| Formula | Space group | Method | Result |
|---|---|---|---|
| C8H11Cl2CuN2 | P-1, no. 2 | r2SCAN+rVV10 | electrons per atom (filled shells, N 2p) 3.3; band centre from the valence band top (filled shells, N 2p) -6.40 eV; electrons per atom (filled shells, H 1s) 0.6; band centre from the valence band top (filled shells, H 1s) -6.86 eV; electrons per atom (filled shells, Cu 3d) 9.6; band centre from the valence band top (filled shells, Cu 3d) -1.20 eV |
| Ni2IrSn4 | R-3m, no. 166 | r2SCAN | electrons per atom (filled shells, Sn 5p) 2.6; band centre from the Fermi level (filled shells, Sn 5p) -3.66 eV |
| Li4NiV3(PO4)4 | Pm | r2SCAN+U | electrons per atom (filled shells, Ni 3d) 8.2; band centre from the valence band top (filled shells, Ni 3d) -4.98 eV; electrons per atom (filled shells, V 3d) 3.5; band centre from the valence band top (filled shells, V 3d) -0.86 eV; electrons per atom (filled shells, P 3p) 1.1; band centre from the valence band top (filled shells, P 3p) -8.23 eV |
| Ba2CrO4 | P21/m, no. 11 | r2SCAN+U | electrons per atom (filled shells, Ba 5p) 5.9; band centre from the valence band top (filled shells, Ba 5p) -12.46 eV; electrons per atom (filled shells, Cr 3d) 4.0; band centre from the valence band top (filled shells, Cr 3d) -3.63 eV; electrons per atom (filled shells, O 2p) 5.1; band centre from the valence band top (filled shells, O 2p) -3.47 eV |
| Ni2Pt6Ge | C2/m, no. 12 | r2SCAN | electrons per atom (filled shells, Ge 4p) 2.8; band centre from the Fermi level (filled shells, Ge 4p) -5.43 eV |
| BaAg2Au | R-3m, no. 166 | r2SCAN | electrons per atom (filled shells, Ba 5p) 6.0; band centre from the Fermi level (filled shells, Ba 5p) -14.22 eV; electrons per atom (filled shells, Ag 4d) 9.9; band centre from the Fermi level (filled shells, Ag 4d) -4.83 eV; electrons per atom (filled shells, Au 5d) 9.8; band centre from the Fermi level (filled shells, Au 5d) -4.20 eV |
| Ba3Pd4Bi4 | Immm | r2SCAN+rVV10 | electrons per atom (filled shells, Ba 5p) 6.0; band centre from the Fermi level (filled shells, Ba 5p) -13.66 eV; electrons per atom (filled shells, Pd 4d) 9.5; band centre from the Fermi level (filled shells, Pd 4d) -2.73 eV; electrons per atom (filled shells, Bi 6s) 1.8; band centre from the Fermi level (filled shells, Bi 6s) -10.98 eV |
| Ag7CoF12 | P-1, no. 2 | r2SCAN+U | electrons per atom (filled shells, Ag 4d) 9.7; band centre from the valence band top (filled shells, Ag 4d) -1.66 eV; electrons per atom (filled shells, Co 3d) 6.7; band centre from the valence band top (filled shells, Co 3d) -5.60 eV; electrons per atom (filled shells, F 2p) 5.7; band centre from the valence band top (filled shells, F 2p) -4.05 eV |